First-principles data

| Compound | Case | Functional | Remark | Arrhenius activation energy E$_a$ with the adsorbed state as initial state, T = 250 °C [eV] | log10 of the pre-exponential factor for the reaction from the adsorbed state in s⁻¹ at 250 °C | log10 of the forward rate constant from the adsorbed state (s⁻¹) at 250 °C |
|---|---|---|---|---|---|---|
| amorphous Al2O3 with 7.2 F per nm² | reaction F* + MoOCl4 → Cl* + MoOFCl3, 1.11 nm² cell, gas at 10 Pa | transition-state theory on r2SCAN+rVV10 | this method missed its lab check on sticking probabilities; a lower path may exist; includes a rearrangement of the surface; one patch of a glass that a learned potential made; the slab has a lower form | 0.96 | 11.7 | 2.5 |